{"compound": "Mg3(BO3)2", "space_group": "Pnnm", "method": "DD-r²SCANH", "calculated band-gap energy [eV]": 9.58}
{"compound": "PbBi2Te4", "space_group": "R-3m, no. 166", "method": "r²SCAN+rVV10, at 300 K with vibrations", "V(300 K) from r2SCAN with phonon contributions [Å³/atom]": 35.10}
{"compound": "Na3AgS2", "space_group": "R-3c, no. 167", "system": "temperature: 300", "method": "Boltzmann equation in r²SCAN", "orientationally averaged κ_lat at 300 K from r2SCAN [W/m-K]": 1.9, "smallest eigenvalue of the κ_L tensor at 300 K (r2SCAN-BTE) [W/m-K]": 1.40, "lattice thermal conductivity anisotropy ratio κ_max/κ_min at 300 K (BTE, r2SCAN)": 1.96, "average phonon linewidth-to-frequency ratio at 300 K from the Boltzmann transport equation with r2SCAN [%]": 3.93, "proportion of κ_L due to wave-like phonon tunnelling at 300 K (Boltzmann equation, r2SCAN) [%]": 12.35}
{"compound": "Ca2NiAl4Ge2", "space_group": "I4/mmm, no. 139", "method": "r2SCAN meta-GGA", "net magnetic moment μ [Bohr magnetons per atom]": 0.00}
{"compound": "Ca6Cr2N6H", "space_group": "R-3, no. 148", "method": "r2SCAN meta-GGA", "calculated density [g/cm^3]": 3.35, "E_hull (compound itself excluded from the hull) [meV/atom]": -15, "cohesive energy per atom [eV/atom]": 4.46}
{"compound": "Cs3Ag3As2", "space_group": "R-3m, no. 166", "method": "PBEsol, with the gap widened to HSE06's", "electronic dielectric constant with a scissor shift to the HSE06 band gap": 6.5, "static relative permittivity ε_r with the bandgap opened to match HSE06": 12.4}
{"compound": "Mg2Cd3Se5", "space_group": "Cmc2_1, no. 36", "method": "r2SCAN meta-GGA", "maximum longitudinal piezoelectric stress coefficient [C/m2]": 0.31, "maximum longitudinal piezoelectric strain coefficient [pC/N]": 7.2, "maximum longitudinal piezoelectric voltage coefficient [mV m/N]": 89.2, "max. piezoelectric shear coefficient d_shear [pC/N]": 10.9, "hydrostatic charge constant (d_h) [pC/N]": 0.3, "maximum thickness-extensional electromechanical coupling k_t² [%]": 1.5}
{"compound": "Fe3GaSi2", "space_group": "P6/mmm, no. 191", "method": "r2SCAN meta-GGA", "calculated density [g/cm^3]": 6.01, "E_hull (compound itself excluded from the hull) [meV/atom]": 15, "cohesive energy per atom [eV/atom]": 4.57, "density of states at the Fermi level [per eV per atom]": 0.26}